DFT results

1. HF with O=C(O)CCl at 170 °C and 20000 Pa: B3LYP-D3(BJ) (remark: the pressure is the additive's, beside 1,000 Pa of HF) saddle-point energy on oxide with the helper molecule 0.21 eV
2. BaIr₂P₂ (space group I4/mmm, #139), (001) facet, alternative slab cut: r2SCAN+rVV10 E_surf 1.00 J/m²
3. Au₂BaO₄ (space group Cmmm, #65): r2SCAN+rVV10 calculated electronic band gap 1.59 eV
4. CrGeIn₂O₈ (space group Amm2, #38), ion: Cu, by: interstitial, directions: 1: r2SCAN (on a learned potential's structures, which DFT didn't relax again where its forces were small, with any size correction from that potential's own relaxations) migration energy of interstitial copper 1.60 eV
5. Br₃ClPt₂ (space group P2₁, #4): DFT (r2SCAN) magnetic moment 0.00 μB per atom
6. Si₄ film passivated with H on one side and H on the other at an areal hole density of 2.1×10¹³ cm⁻²: VASP (PBE, rigid bands) ΔE_g (Stark) -28 meV, applied gate voltage -1.85 V, capacitance-equivalent oxide thickness 1.78 nm
7. CaSe₂Tl₂Xe (space group R3̄m, #166): r2SCAN+rVV10 volume per atom 35.3 A^3/atom
8. MgO/NiO/ZnO/Ag(100) at −2% strain: VASP (PBE+U) work function (WF) 3.37 eV, ordering energy 62.0 meV, work of separation 0.292 J/m²
9. Be3ZnPo2Te2 (space group C2): hybrid DFT (HSE06) calculated smallest valence-to-conduction band separation at the same k-point 2.43 eV
10. Ge in Al48N48: our DFT code (r2SCAN, Freysoldt) depth of the (+/−) charge transition level 0.746 eV, correlation energy (U) -0.888 eV, defect photoionization energy 2.39 eV
11. BeB2O4 (space group I-42d): DFT (r2SCAN) volumetric mass density 3.42 g/cm^3, cohesion energy 6.52 eV per atom
12. Al₁₂Mo (space group Im3̄, #204), (211) facet: DFT (r2SCAN) electron work function 4.24 eV
13. C₂CoNd (space group Amm2, #38): DFT (r2SCAN) (remark: 4f moments left out) magnetic moment 0.00 μB per atom
14. GeLaRu (space group Cmcm, #63), (010) facet: DFT (r2SCAN) E_surf 0.25 J/m²
15. neighboring Al–vacancy pair in HfO₂ (4-fold vacancy site, Δμ(O) = −3 eV): VASP (HSE06 single points, Freysoldt) trap depth of the first electron 1.71 eV, relaxation energy of the first added electron 1.40 eV, correlation energy (U) 0.250 eV
16. MgHgO2 (space group R-3m): DFT (r2SCAN) volume per atom 13.3 A^3/atom
17. FeMnSiTa (space group F4̄3m, #216), (110) facet, spin polarisation off: DFT (r2SCAN) electron work function 4.54 eV
18. Br₃OTl₅ (space group I4/mcm, #140): r2SCAN+rVV10 magnetic moment 0.00 μB per atom
19. Ge₂LaMg₂ (space group P4/mmm, #123): DFT (r2SCAN) heat of formation -0.63 eV per atom
20. H₈La₈NaS₆ (space group R3m, #160): DFT (r2SCAN) magnetic moment 0.00 μB per atom
21. H₄MgSr (space group Cmc2₁, #36): DFT (r2SCAN) shallow-acceptor binding energy (hydrogenic effective-mass model) 121.39 meV, effective Bohr radius of a hydrogenic acceptor 5.1 angstrom, E_b (hydrogenic donor) 128.00 meV, donor Bohr radius 4.8 angstrom, ε_static (point-charge screening) 12.0
22. LiAgO2 (space group Cmme): r2SCAN+rVV10 calculated smallest valence-to-conduction band separation at the same k-point 1.18 eV
23. SbTh (space group Fm3̄m, #225): DFT (r2SCAN) magnetic moment 0.00 μB per atom
24. BP, doped with 10^16.3 cm⁻³ Si, grown at 1100 °C with anion share 1 and 10^−3 bar of hydrogen, annealed at 1100 °C: VASP (PBEsol with hybrid band edges) (remark: an upper limit) log10 of the hole concentration in cm⁻³ 0.0000
25. CrCuO₇V (space group P1, #1): r2SCAN+U heat of formation -1.51 eV per atom
26. IrLu₂Os (space group Fm3̄m, #225): DFT (r2SCAN) heat of formation -0.63 eV per atom
27. Si: the Si(001) surface with 1 As, 1 P and 3 H added, structure 3fa70d: our DFT code (PBEsol) energy referenced to the starting point -3.87 eV
28. SiC: 4H-SiC with 2 C and 1 O added, and 1 Si removed, in charge state −1, structure d53c9c: our DFT code (PBEsol) energy referenced to the starting point -14.95 eV
29. AsCaNa (space group P4/nmm, #129): r2SCAN+rVV10 volume per atom 29.6 A^3/atom
30. GaP (dopant: Zn, doping density: 10^17/cm³, growth: 900 °C at anion share 0): HSE (33% exact exchange) defect energies in mass action log10 of the hole concentration in cm⁻³ 16.97
31. LiLaSiSe4 (space group Ama2): r2SCAN+rVV10 magnetic moment 0.00 μB per atom
32. Mg₃Pd₅ (space group Pbam, #55): DFT (r2SCAN) heat of formation -0.63 eV per atom